Pb3GeSn2 in P3m1, trigonal by HSE06 -> wavenumber of the lowest-lying optical phonon at the Brillouin zone centre (negative if imaginary) 23.95 cm⁻¹
Mn2P in I4/mcm, +3.6% shear strain between [001] and [110] by LDA -> wavenumber of the lowest-lying optical phonon at the Brillouin zone centre (negative if imaginary) 198.0 cm⁻¹
MgSiPBi in I212121 by BEEF-vdW -> wavenumber of the lowest-lying optical phonon at the Brillouin zone centre (negative if imaginary) 59.08 cm⁻¹
NaIF in I4/mmm, tetragonal by PET-MAD-S 1.6 (machine-learned potential) -> wavenumber of the lowest-lying optical phonon at the Brillouin zone centre (negative if imaginary) -106.2 cm⁻¹
ScAuO2 in R-3m by PBEsol -> wavenumber of the lowest-lying optical phonon at the Brillouin zone centre (negative if imaginary) 111.7 cm⁻¹, mean electronic dielectric constant ε_∞ 7.635, zero-frequency electronic refractive index (directional average) 2.763
WAg2Ni in P4/mmm, tetragonal by r2SCAN -> wavenumber of the lowest-lying optical phonon at the Brillouin zone centre (negative if imaginary) 51.70 cm⁻¹
ordered Sn0.2Si0.8 in C2/m, monoclinic by PBEsol -> wavenumber of the lowest-lying optical phonon at the Brillouin zone centre (negative if imaginary) 60.11 cm⁻¹, Tr(κ_L)/3 at 300 K 30.67 W/m·K, orientation-averaged phonon thermal conductivity at 300 K for isotopically pure material 32.78 W/m·K
Cs4Sn3PbSb4 in P3m1, -2.4% biaxial strain in the (10-10) plane by r2SCAN -> wavenumber of the lowest-lying optical phonon at the Brillouin zone centre (negative if imaginary) 31.15 cm⁻¹